hydrogenated amorphous silicon carbonitride (SiCN:H) with 39% H (modelled as Si36N22C28H54), one He atom, at one cell's lowest site, centred 2.29 Å from the nearest atom of the undisturbed glass, closest contact He to H 2.30 Å, at rest by r2SCAN+rVV10 (remark: the glass is a bond-switching model) → net charge on the He atom by Bader partitioning -0.01 e, largest shift in position of a host atom 0.02 Å, glass deformation energy E_def 0.00 eV
SiO₂ in non-crystalline form, one He atom, static geometry at the minimum-energy site of one simulation cell, centre 3.07 Å from the closest atom of the guest-free glass, closest contact He···O = 3.07 Å by r2SCAN+rVV10 (remark: a learned potential made the glass) → net charge on the He atom by Bader partitioning 0.00 e, largest shift in position of a host atom 0.01 Å, glass deformation energy E_def 0.00 eV
organosilicate glass (SiCOH) with CH3/Si = 2/3 (Si₂₇C₁₈O₄₅H₅₄ model), one He atom, transition-state structure in one cell's limiting constriction, whose centre lies 1.77 Å from the nearest atom of the undistorted network, shortest contact 2.18 Å from guest He to host H by r2SCAN+rVV10 (remark: the glass is a bond-switching model) → net charge on the He atom by Bader partitioning -0.01 e, largest shift in position of a host atom 0.80 Å, glass deformation energy E_def 0.05 eV
OSG (SiCOH) with one methyl group per three Si atoms (modeled as Si₃₀C₁₀O₅₅H₃₀), one He atom, static geometry at the minimum-energy site of one simulation cell, centre 2.87 Å from the closest atom of the guest-free glass, closest contact He···H = 2.88 Å by r2SCAN+rVV10 (remark: the glass is a bond-switching model) → net charge on the He atom by Bader partitioning -0.01 e, largest shift in position of a host atom 0.02 Å, glass deformation energy E_def 0.00 eV